Simulation summary

Formula  Symmetry  Case  Functional  Remark  Result
ZrSnS4  P3m1  +4.5% shear deformation between [1-100] and [0001]  PET-OMat-S+D3(BJ) (machine-learned potential)  -  strain energy 1.015 meV atom⁻¹; shear stress 0.260 GPa
epsilon-Ag3Sn  Pmmn  -  DFT-PBEsol  -  d_max from Ag to its first coordination shell 3.003 angstrom
Ba2FeSnO6  P4/mmm  under uniaxial strain of -2.25% in the [001] direction  DFT-PBEsol  -  calculated band gap 0.00 eV
MnZn  Pm-3m  -  DFT-r2SCAN  doubtful  ΔHf -0.10 eV per atom